Calculated properties

We ran HSE06 ΔSCF on r²SCAN geometries on the Li-Si pair (Li_{Zn}–Si_{Zn}) in wurtzite zinc oxide (P63mc, hexagonal) (charge +1, atom: Li with 4 O at 1.92 to 2.22 Å, part of the defect) (remark: such values missed their lab check, which had only other elements) and found that its core-level Li 1s binding-energy shift (relative to Li on Zn's site at charge -1) is 1.17 eV.
When the B-Li pair (B_{Si}–Li_{i}) in diamond cubic silicon (charge 0, atom: Li with 1 B at 2.20 Å and 9 Si at 2.44 to 2.80 Å, part of the defect) is calculated with r²SCAN ΔSCF (remark: such values missed their lab check, which had only other elements; one k-point can split like atoms by about 0.3 eV), the core-level Li 1s binding-energy shift (relative to interstitial Li at charge +1) is -0.64 eV, the initial-state part of the Li 1s shift (relative to interstitial Li at charge +1) is -0.66 eV and the final-state (screening) part of the Li 1s shift (relative to interstitial Li at charge +1) is 0.02 eV.
When the Li-H pair (Li_{Zn}–H_{i}) in IGZO (P2/m, monoclinic) (Ga and Zn ordered in rows, charge 0, atom: Li with 1 H at 1.82 Å and 5 O at 1.89 to 2.19 Å, part of the defect) is calculated with HSE06 ΔSCF on r²SCAN geometries (remark: such values missed their lab check, which had only other elements), the core-level Li 1s binding-energy shift (relative to Li on Zn's site at charge -1) is 0.78 eV.
When Li on Hf's site in monoclinic HfO2 (P21/c) (charge -1, atom: Li with 5 O at 1.94 to 2.30 Å, part of the defect) is calculated with PBEsol ΔSCF on r²SCAN geometries (remark: such values missed their lab check, which had only other elements), the core-level Li 1s binding-energy shift (relative to Li on Hf's site at charge -3) is 0.47 eV.
We ran HSE06 ΔSCF on r²SCAN geometries on Li at an interstitial site in zinc-blende gallium arsenide (charge +1, atom: Li with 4 As at 2.50 Å and 6 Ga at 2.89 Å, part of the defect) (remark: such values missed their lab check, which had only other elements; one k-point can split like atoms by about 0.3 eV) and found that its core-level Li 1s binding-energy shift (relative to Li on Ga's site at charge -2) is 3.12 eV.
We ran r²SCAN ΔSCF on the C-Li pair (C_{Si}–Li_{i}) in α-quartz silica (charge +1, atom: Li with 4 O at 1.95 to 2.03 Å and 1 C at 2.50 Å, part of the defect) (remark: such values missed their lab check, which had only other elements) and found that its core-level Li 1s binding-energy shift (relative to interstitial Li at charge +1) is 0.05 eV, its initial-state part of the Li 1s shift (relative to interstitial Li at charge +1) is -0.01 eV and its final-state (screening) part of the Li 1s shift (relative to interstitial Li at charge +1) is 0.06 eV.